RS-DDH gives BaKTeF in P4/nmm a calculated band gap of 3.54 eV.